## theta-aluminum(III) oxide, Mg substitutional on Al adjacent to a Ga substitutional on Al, net charge 0, electron spin 1/2, host Al sites with 4 bonds to O averaging 1.77 Å and 6 averaging 1.93 Å, symmetry close to C1
PBEsol on HSE06 geometries results
remark: HSE06, which gave the structure, may spread the hole too far
total spin-up minus spin-down population of the Al atoms: -0.01 electrons
total spin-up minus spin-down population of the Ga atoms: 0.00 electrons
total spin-up minus spin-down population of the Mg atoms: 0.00 electrons
total spin-up minus spin-down population of the O atoms: 1.01 electrons